Simulation summary

With PBEsol, we obtain for Ba<sub>2</sub>Pd<sub>4</sub>SbS<sub>7</sub> (P1) (pair in the far arrangement) (remark: doubtful) a net spin moment of the cell of 0.333 μB and a largest spin moment on one atom of 0.077 μB.
With r2SCAN+SOC, we obtain for a Zn dopant on a Mg site (14-fold site) in Ca<sub>2</sub>Mg<sub>3</sub>Y (P4/mmm) (1 in every 12 substituted) a substitution energy of -0.31 eV.
Calculations on a neutral missing Si atom in Ti<sub>2</sub>WSi<sub>2</sub> (P4/mbm) (30-atom host supercell) with r2SCAN+SOC yield a density of states within about 0.4 eV of the Fermi level of 0.446 states/eV per atom.
With BLYP, we obtain for SrAgZnSi2 (I-4m2) a density of states within about 0.4 eV of the Fermi level of 0.236 states/eV per atom.
Calculations on a (010)-oriented surface of RuRh<sub>2</sub>Pt<sub>6</sub> (C2/m) (film 7.7 angstroms in thickness) with optPBE-vdW (remark: doubtful: it includes the strain energy of another functional's geometry) yield a surface energy of 2.17 J/m2.
With PBEsol, we obtain for FeCoB<sub>2</sub> (Amm2) a calculated band gap of 0.00 eV.
Calculations on TlCoF6 (R-3) with WC (remark: doubtful: the run may have ended in a false, metastable or unconverged electronic or spin state) yield a density of states within about 0.4 eV of the Fermi level of 0.484 states/eV per atom, a spin polarisation near the Fermi level of -69.06 % and a largest spin moment on one atom of 3.013 μB.
Calculations on Cs2MnSe2 (Ibam) with r2SCAN (remark: not the ground state) yield a largest spin moment on one atom of 4.450 μB.
With r2SCAN+D3(BJ), we obtain for Mg substituting for Bi (next to 6 Te) in Bi2Sb4Se3Te6 (P3m1) (1 in 6) a substitution energy of -1.04 eV.
With r2SCAN, we obtain for a neutral missing Ge atom (site 1 of 4) in SnGe<sub>4</sub>S<sub>2</sub>Se<sub>3</sub> (R3m) (relative to the pure elements, supercell of 40 atoms) (remark: doubtful: it relaxed to a cell whose proportions differ from the given one's by over 8%) a formation energy of 0.18 eV.
Calculations on a neutral missing La atom (11-fold site) in La<sub>2</sub>AgGa<sub>2</sub> (C2/m) (30-atom host supercell) with optB88-vdW yield a density of states within about 0.4 eV of the Fermi level of 0.844 states/eV per atom.
With PBEsol, we obtain for Au<sub>2</sub>Cu<sub>2</sub>Sn (P4/mbm) a volume of 16.1 Å³/atom.
With r2SCAN, we obtain for Ca<sub>2</sub>Zn<sub>2</sub>PS<sub>2</sub>Cl (Imm2) a formation energy of -1.32 eV/atom.
With r2SCAN+SOC, we obtain for Hf<sub>6</sub>PtSe<sub>2</sub> (P31m) a density of states within about 0.4 eV of the Fermi level of 0.511 states/eV per atom.
With HSE06, we obtain for the (0001) surface of Rh3Al4 (R-3m) (13.4 Å film) (remark: doubtful: it includes the strain energy of another functional's geometry) a surface energy of 1.59 J/m2.
With vdW-DF-C09, we obtain for a (100) thin film of TiCo<sub>2</sub>Al (thickness t ≈ 9 Å (ordered-cell indices)) a calculated band gap of 0.00 eV.